First-principles data

ScTiNi4Al2 (space group P4/mmm), Cd substituting for Al (14-fold site), 1 in 8 by DFT-PBEsol → density of electronic states g(E) within roughly 0.4 eV on either side of the Fermi level 0.675 states/eV per atom
Mg4Ca3Ge4 (space group C2/m) by DFT-PBEsol → density of electronic states g(E) within roughly 0.4 eV on either side of the Fermi level 0.181 states/eV per atom
InHfMg2 (space group P4/mmm), neutral In-on-Mg antisite defect, 32-atom supercell by r²SCAN+D3(BJ) → density of electronic states g(E) within roughly 0.4 eV on either side of the Fermi level 0.391 states/eV per atom
Sc3TaCo4 (space group P4/mmm) by DFT-PBEsol → density of electronic states g(E) within roughly 0.4 eV on either side of the Fermi level 0.730 states/eV per atom, spin polarization near the Fermi level 10.61 %, maximum spin magnetic moment on a single atom 0.556 μB
Ni2LaMgP2 (space group P-3m1), Li incorporated on the Mg sublattice, site fraction 1/4 by DFT-PBEsol → density of electronic states g(E) within roughly 0.4 eV on either side of the Fermi level 0.484 states/eV per atom
Ni4SrO8 (space group R-3m), Mg incorporated on the Ni sublattice (site 1 of 2), 25% Mg substitution by DFT-PBEsol → density of electronic states g(E) within roughly 0.4 eV on either side of the Fermi level 0.074 states/eV per atom, net μ_spin per cell 0.000 μB, maximum spin magnetic moment on a single atom 0.000 μB
Cu6Mg6Ca (space group P6/mmm) by DFT-r2SCAN → density of electronic states g(E) within roughly 0.4 eV on either side of the Fermi level 0.400 states/eV per atom
PdRh2Ru (space group P4/mmm), Au incorporated on the Ru sublattice, site fraction 1/8 by DFT-HSE06 → density of electronic states g(E) within roughly 0.4 eV on either side of the Fermi level 0.861 states/eV per atom
VTi4C2N3 (space group R3m), O incorporated on the N sublattice (site 3 of 3), site fraction 1/12 by DFT (LDA) → density of electronic states g(E) within roughly 0.4 eV on either side of the Fermi level 0.387 states/eV per atom
TaSr2O4 (space group I4/mmm) by DFT-r2SCAN → density of electronic states g(E) within roughly 0.4 eV on either side of the Fermi level 0.332 states/eV per atom
Pd14MnMg (space group P4/mmm), neutral vacant Pd site (site 5 of 5), 32-atom supercell by DFT-PBEsol → density of electronic states g(E) within roughly 0.4 eV on either side of the Fermi level 1.238 states/eV per atom, spin polarization near the Fermi level 4.59 %, maximum spin magnetic moment on a single atom 3.960 μB
Zn2CuPd3 (space group P4/mmm) by DFT (LDA) → density of electronic states g(E) within roughly 0.4 eV on either side of the Fermi level 0.284 states/eV per atom
SnIrRuTi (space group I-4m2), Al incorporated on the Sn sublattice, site fraction 1/8 by DFT-HSE06 → density of electronic states g(E) within roughly 0.4 eV on either side of the Fermi level 0.217 states/eV per atom
ZnPtSr (space group Pnma) by DFT-PBEsol → density of electronic states g(E) within roughly 0.4 eV on either side of the Fermi level 0.347 states/eV per atom, arithmetic mean of the Voigt and Reuss shear moduli 30.76 GPa, Hill-averaged Young's modulus 81.32 GPa, polycrystalline Poisson's ratio ν (Hill average) 0.322, longitudinal acoustic velocity (polycrystalline average) 3.585 km s⁻¹, shear sound speed (polycrystalline) 1.837 km s⁻¹
TaNbC2 (space group R-3m), N substituting for C (next to 6 Ta), 25% N by rev-vdW-DF2 → density of electronic states g(E) within roughly 0.4 eV on either side of the Fermi level 0.331 states/eV per atom
Ta5Si3 (space group Fmmm), Fe incorporated on the Si sublattice (10-fold site), site fraction 1/12 by DFT-PBEsol → density of electronic states g(E) within roughly 0.4 eV on either side of the Fermi level 0.420 states/eV per atom, spin polarization near the Fermi level -10.46 %, net μ_spin per cell 2.044 μB, maximum spin magnetic moment on a single atom 1.631 μB